Calculated properties

PBE run on CaCN2 (space group #166), neutral N_C, 32-atom cell, from the pure elements finished: formation energy E_f = 3.64 eV
TPSS run on YMn6Sn2Ge4 (space group #187) finished: DOS within ~0.4 eV of EF = 0.505 states/eV per atom, near-EF spin polarization = -1.02 %, largest atomic spin magnetic moment = 2.173 μ_B, E_mix (ref. YMn6Sn6 and YMn6Ge6, both P6/mmm) = 68.87 meV atom⁻¹